Calculated properties

At the PET-OMat-S (machine-learned potential) level, chalcopyrite-type CuPN2 (+1.6% biaxial strain parallel to (100), zero out-of-plane strain) shows an E_strained − E_unstrained of 6.824 meV/atom and a mean in-plane normal stress in the tension-positive convention of 6.821 GPa. At the MACE-MPA-0 (machine-learned potential) level, β-lead dioxide (+0.5% isotropic strain within the (110) plane) shows an E_strained − E_unstrained of 0.668 meV/atom and a mean in-plane normal stress in the tension-positive convention of 1.422 GPa.